Simulation summary

MgSr₅ [#189], (101̄0) slab, 12.1 Å film | TM | vacuum work function: 2.62 eV
MoS₃SeTa [#8], 2D sheet, 3 layers | HSE06+D3(BJ) (remark: doubtful) | vacuum work function: 6.02 eV
STi₃ [#63], (010) slab, 9.2 Å film | LDA (remark: doubtful: it includes the strain energy of another functional's geometry) | surface formation energy: 2.28 J/m2
MoRh4 [I4/m] | r2SCAN-L | DOS near EF (about ±0.2 eV): 1.196 states/eV per atom
Ag₃RuSc₄ [#123], (110) slab, 11.5 Å film | SOGGA | vacuum work function: 3.67 eV
Ir₃Mn [#221] | BEEF-vdW | DOS near EF (about ±0.2 eV): 1.011 states/eV per atom | mean magnitude of the group velocity on the Fermi surface: 3.926 10⁵ m/s | spin polarization near the Fermi level: 55.89 % | maximum local spin moment: 2.621 μ_B
CuGeNO [#26], (010) slab, 13.5 Å film | SOGGA | computed direct gap Eg,dir: 0.984 eV
BaRuV2O8 [P-3m1], (10-10) surface, 9.5 Å film | r2SCAN+D3(BJ)-ATM | DOS near EF (about ±0.2 eV): 0.352 states/eV per atom | spin polarization near the Fermi level: 60.41 % | maximum local spin moment: 0.649 μ_B